formula & case & theory & remark & initial-state C 1s binding-energy shift from the perfect crystal (one atom 3.4 Å from the defect's centre) [eV] & initial-state C 1s binding-energy shift from the perfect crystal (one atom 3.6 Å from the defect's centre) [eV] & initial-state C 1s binding-energy shift from the perfect crystal (one atom 3.9 Å from the defect's centre) [eV] & initial-state C 1s binding-energy shift from the perfect crystal (one atom 4.2 Å from the defect's centre) [eV] \\
\hline
4H-silicon carbide & C–Si defect pair (C$_{\mathrm{i}}$–Si$_{\mathrm{C}}$), 4H phase, q = 0, C lattice site with 4 C–Si distances of 1.89 Å & r²SCAN & such values missed their lab check & 0.00 & 0.15 & 0.35 & 0.31 \\